Calculated properties

RPBE//rev-vdW-DF2 gives NH2* → NH* + H* on Mo(110) precovered with 7.1 × 10¹⁴ NH cm⁻² (supercell area of 1.12 nm²) (remark: not checked against measurements; the layer rearranges into a higher form than its reference, and a lower one may exist; the layer has a lower arrangement that the search missed; the search may have missed a lower arrangement of the layer) a ΔE_rxn (species adsorbed separately) of -0.47 eV.

r2SCAN+rVV10//rev-vdW-DF2 predicts that CH2NH* dissociation into CHNH* and H* on the Si-terminated C49-TiSi2(021) surface (a < c < b) (remark: not checked against measurements; the surface itself rearranges) has a ΔE_rxn (species adsorbed separately) of 0.13 eV.

RPBE//rev-vdW-DF2 gives the dissociation of adsorbed CH2C into adsorbed CHC and H on CO-precovered Rh(111) (6.0 CO per nm²) (supercell area of 1.01 nm²) (remark: not checked against measurements) a ΔE_rxn (species adsorbed separately) of 0.60 eV.

RPBE//rev-vdW-DF2 predicts that the reaction Al(EtCp)Cl* → Al(EtCp)* + Cl* on Al/Ni-terminated NiAl(110) (remark: this method puts whole depositions too far uphill) has a ΔE_rxn (species adsorbed separately) of -0.03 eV.

rev-vdW-DF2//r2SCAN+rVV10 predicts that the reaction RuCpEt(CO)2 → Ru(C5H5)Et(CO)* + CO (RuCpEt(CO)2 = dicarbonyl(cyclopentadienyl)(ethyl)ruthenium) on SiOCH, modeled as methylated amorphous SiO2 with 2.8 Si-CH3 and 1.4 OH per nm² (surface cell area 1.45 nm²) (remark: not checked against measurements; one patch of a glass that a learned potential made; the slab may have a lower form) has a reaction energy from the separated reactants to the adsorbed products of 1.34 eV, a ΔEr for non-interacting reactants going to non-interacting products of 1.60 eV and a desorption energy of the gaseous by-product of 0.27 eV.

optB88-vdW//rev-vdW-DF2 predicts that the reaction CuI* + Si* → Cu* + SiI* on Cu(111) (remark: this method puts whole depositions too far uphill) has a ΔE_rxn (species adsorbed separately) of 0.31 eV.

r2SCAN+rVV10//rev-vdW-DF2 predicts that dissociation of adsorbed SiF4 into adsorbed SiF3 and an adsorbed F atom on Si-terminated MnP-type RhSi(011) (axes b < a < c) (remark: not checked against measurements) has a ΔE_rxn (species adsorbed separately) of -1.10 eV.

rev-vdW-DF2 predicts that the H-transfer step from adsorbed HCO to the Ru(10-11) surface, HCO* → CO* + H* (remark: not checked against measurements) has a ΔE_rxn (species adsorbed separately) of -0.67 eV.

rev-vdW-DF2 predicts that the dissociation of adsorbed SiCl2SiCl3 into adsorbed SiCl3 and SiCl2 on the Si-terminated TaSi2(10-12) surface (remark: not checked against measurements) has a ΔE_rxn (species adsorbed separately) of -0.32 eV.

rev-vdW-DF2//r2SCAN+rVV10 gives the reaction [C5HF6O2]* + RuO4 → [C5HF6O2]O2RuO2* at a full inhibitor layer of hexafluoroacetylacetone (enol) (bound by Hhfac + NH2* → C5HO2F6* + NH3; 1.7 per nm²) on amorphous Si3N4 with 4.3 NH2 and 4.3 NH per nm² (1.16 nm² cell) (remark: not checked against measurements; its edge-sharing tetrahedra may be unusually reactive; its electronic state is in doubt; one patch of a glass that a learned potential made; the slab has a lower form) a reaction energy from the separated reactants to the adsorbed products of -0.79 eV.

optB88-vdW//rev-vdW-DF2 gives Al(C2H5)2(acac)* decomposition to Al(C2H5)2* and acac* over Al/Ir-terminated IrAl(110) (acac: acetylacetonate) (remark: this method puts whole depositions too far uphill; a bond is so stretched that an adsorbate may be little more than its pieces) a ΔE_rxn (species adsorbed separately) of 0.54 eV.

RPBE//rev-vdW-DF2 predicts that the reaction MoOI4* → MoI4* + O* on Mo/Si-terminated tetragonal MoSi2(110) (remark: this method puts whole depositions too far uphill) has a ΔE_rxn (species adsorbed separately) of -0.57 eV.

PBE0-D3(BJ) on r2SCAN+rVV10 geometries gives the reaction Si-C + H2 → Si-H + H-C of one molecule with one Si-C bond in organosilicate glass (SiCOH) with 25% of its bridges as Si-CH2-Si (Si32C16O48H32 model) (single typical site: bond length 1.86 Å, Si under attack with 2 O and 2 C neighbors, departing C with 2 H and 2 Si neighbors and angles to the bond of 107°, 110° and 115°) (remark: the same calculation in r2SCAN+rVV10 missed its lab check on reaction energies; the glass is a bond-switching model) an E(product) − E(empty glass) − E(free molecule) of 0.84 eV.

r2SCAN+rVV10 gives the reaction GeH4(g) → GeH3* + H* (dissociative adsorption) at two neighbouring top atoms (bare Si and bare Si) on 4H-SiC (0001) surface with the remaining sites H-covered (0.98 nm² supercell) (remark: not checked against measurements; its electronic state is in doubt; other bonds change too) a reaction energy ΔE, separated reactants → product of -1.80 eV.

rev-vdW-DF2 predicts that the reaction Al(CH3CH(CH3)O)I* → AlI* + CH3CH(CH3)O* on Al-terminated Al3Ti(110) (remark: this method puts whole depositions too far uphill) has a ΔE_rxn (species adsorbed separately) of 0.53 eV.

optB88-vdW//r2SCAN+rVV10 gives the reaction O-H* + Hf(MeCp)2Me(OMe) → O-Hf(MeCp)2(OMe)* + CH4 (Hf(MeCp)2Me(OMe) = methoxo(methyl)bis(methylcyclopentadienyl)hafnium) on amorphous Al2O3 with 7.2 OH/nm² (surface cell area 2.22 nm²) (remark: not checked against measurements; one patch of a glass that a learned potential made; the slab has a lower form) a reaction energy from the separated reactants to the adsorbed products of -2.89 eV, a ΔEr for non-interacting reactants going to non-interacting products of -2.55 eV and a desorption energy of the gaseous by-product of 0.34 eV.

PBE0-D3(BJ) on r2SCAN+rVV10 geometries predicts that the reaction Si-O + HCl → Si-Cl + H-O of one molecule with one Si-O bond in amorphous Si2N2O network (attack on Si bonded to 2 O and 2 N, cleaving one typical 1.63 Å bond to O that bridges 2 Si at 135°) (remark: the same calculation in r2SCAN+rVV10 missed its lab check on reaction energies; a learned potential made the glass; the molecule splits at another bond first) has an E(product) − E(empty glass) − E(free molecule) of 1.40 eV.

r2SCAN+rVV10//rev-vdW-DF2 predicts that the reaction AlCl* + H* → Al* + HCl* on Al-terminated θ-CuAl2(001) (remark: this method puts whole depositions too far uphill) has a ΔE_rxn (species adsorbed separately) of 1.24 eV.

r2SCAN+rVV10//rev-vdW-DF2 predicts that the reaction SiCl2N(C(CH3)(NCH(CH3)2))(CH(CH3)2)* → SiClN(C(CH3)(NCH(CH3)2))(CH(CH3)2)* + Cl* on Co/Si-terminated CoSi(100) (remark: not checked against measurements; the slab's lower magnetic state isn't used) has a ΔE_rxn (species adsorbed separately) of 0.03 eV.

rev-vdW-DF2 gives the reaction AlH(acac)* → Al(acac)* + H* on Al/Co-terminated CoAl(110) (acac: acetylacetonate) (remark: this method puts whole depositions too far uphill) a ΔE_rxn (species adsorbed separately) of -0.08 eV.

ωB97M-V//r2SCAN+rVV10 with a CCSD(T) cluster correction gives the reaction H* + H* → H2(g) (recombinative desorption) at the two atoms of one dimer (Si-H and Si-H) on H-terminated Si0.5Ge0.5(001)-(2×1) at the in-plane lattice parameter of Si (−2.0% strain) (2.36 nm² supercell) (remark: not checked against measurements; one random arrangement of the alloy) an E_rxn to fully separated products of 2.23 eV, a ΔE_rxn (adsorbed products, before desorption) of 2.18 eV and a desorption energy of the gaseous product of 0.06 eV.

r2SCAN+rVV10//rev-vdW-DF2 gives the dissociation of Al(N(CH3)2)2I* into Al(N(CH3)2)2* and I* on Al-terminated γ-TiAl(110) (remark: this method puts whole depositions too far uphill; the slab's lower magnetic state isn't used) a ΔE_rxn (species adsorbed separately) of 0.20 eV.

r2SCAN+rVV10 gives the reaction SiHCl* → Si* + HCl(g) (elimination from an adsorbed fragment; the group's Cl leaves with one of its own H atoms) bridging neighbouring atoms of two dimers in one row (Si and Si) on otherwise H-terminated Si(001)-(2×1) (2.36 nm² supercell) (remark: not checked against measurements; the reference surface relaxed to a lower form) an E_rxn to fully separated products of 2.25 eV, a ΔE_rxn (adsorbed products, before desorption) of 2.04 eV and a desorption energy of the gaseous product of 0.21 eV.

rev-vdW-DF2 gives the reaction Ti(CH3CH(CH3)O)N* + H* → TiN* + CH3CH(CH3)OH* on N/Ti-terminated TiN(100) (remark: this method puts whole depositions too far uphill) a ΔE_rxn (species adsorbed separately) of 1.39 eV.

rev-vdW-DF2 gives the reaction SiCl3CH3* → CH3* + SiCl3* on Ni(111) (remark: not checked against measurements) a ΔE_rxn (species adsorbed separately) of -0.67 eV.

RPBE//rev-vdW-DF2 predicts that the reaction SiFI2* → SiI2* + F* on Ni/Si-terminated NiSi(111) (remark: not checked against measurements; the surface itself rearranges; a bond is so stretched that an adsorbate may be little more than its pieces) has a ΔE_rxn (species adsorbed separately) of -0.61 eV.

r2SCAN+rVV10//rev-vdW-DF2 gives the splitting of an adsorbed N2 molecule into 2 N adatoms on W(110) (remark: not checked against measurements) a ΔE_rxn (species adsorbed separately) of -2.31 eV.

rev-vdW-DF2//r2SCAN+rVV10 predicts that the reaction O-H* + TiCl4 → O-TiCl3* + HCl (first ligand exchange) on amorphous InGaZnO4 with 6.9 OH/nm² (1.16 nm² supercell) (remark: not checked against measurements; one patch of a glass that a learned potential made; other bonds change too) has an energy change on going from the separated reactants to the separated products of -1.00 eV, a reaction energy from separated reactants to adsorbed products, before desorption of -1.07 eV and a desorption energy of the gaseous product of 0.07 eV.

r2SCAN+rVV10 gives the reaction O-H* + Hf(NMe2)4 → O-Hf(NMe2)3* + HNMe2 (Hf(NMe2)4 = tetrakis(dimethylamido)hafnium) at a full inhibitor layer of 1,2,4-triazole (bound by triazole + OH* → C2H2N3* + H2O; 4.2 per nm²) on amorphous HfO2 with 6.7 OH/nm² (surface cell area 1.19 nm²) (remark: not checked against measurements; a surface atom is drawn up, over an unknown barrier; one patch of a glass that a learned potential made) a reaction energy from the separated reactants to the adsorbed products of -0.30 eV and a ΔEr for non-interacting reactants going to non-interacting products of 0.03 eV.

r2SCAN+rVV10 predicts that the reaction Si-C + HF → Si-F + H-C of one molecule with one Si-C bond in amorphous SiOCN with 11% H (modelled as Si40O40N18C10H14) (at one 1.86 Å bond picked as typical, with the attacked Si bonded to 2 O, 1 N and 1 C, and the leaving C to 2 H and 2 Si at angles of 109°, 110° and 112° to the bond) (remark: this method missed its lab check on reaction energies; the glass is a bond-switching model) has an E(product) − E(empty glass) − E(free molecule) of -0.74 eV.

RPBE//rev-vdW-DF2 predicts that the reaction ScCl* → Sc* + Cl* on Al/Sc-terminated Al3Sc(111) precovered with 12.1 N per nm² (supercell area of 1.16 nm²) (remark: this method puts whole depositions too far uphill; the surface itself rearranges; the layer rearranges into a higher form than its reference, and a lower one may exist; the layer rearranges into a lower form than its reference; the layer has a lower arrangement that the search missed; may include a further rebuilding of the surface) has a ΔE_rxn (species adsorbed separately) of 0.61 eV.

r2SCAN+rVV10//rev-vdW-DF2 gives the reaction hfac* + O* → CF3C(O)CC(CF3)O* + OH* on Ir(211) (hfac: hexafluoroacetylacetonate) (remark: not checked against measurements) a ΔE_rxn (species adsorbed separately) of 0.01 eV.